Computed values

With RPBE//rev-vdW-DF2, we obtain for the reaction Ru(C2H5)Cp(CO)2* → Ru(C2H4)Cp(CO)2* + H* on Ru(0001) precovered with 1.9 (Cp) per nm² (1.59 nm² cell) an apparent activation energy relative to the gas-phase reactant of 1.33 eV and a transition-state energy relative to that on the clean surface, both referenced to the gas phase of 0.68 eV.
With optB88-vdW//rev-vdW-DF2, we obtain for MoO₂Br₂* dissociation to MoO₂Br* + Br* on C₂H₅/Mo(110) with 3.6 C₂H₅ species/nm² (supercell area of 1.12 nm²) (remark: the same calculation in rev-vdW-DF2 missed its lab check on clean surfaces' barriers; the barrier may be too high, as the path starts above the reactants' lowest state; the saddle has no imaginary mode on a rigid slab; the layer rearranges into a higher form than its reference, and a lower one may exist) an apparent activation energy relative to the gas-phase reactant of -3.90 eV and a transition-state energy relative to that on the clean surface, both referenced to the gas phase of 1.22 eV.